HSE12 predicts that the (110) facet of Ni-Zn-Al compound Ni4ZnAl3 (No. 123) (4.0 Å thick film) has a work function φ of 4.58 eV. HSE06 predicts that the (100) surface of Au2CuSn3 (C2/m) (13.0 Å film) has a work function φ of 4.56 eV.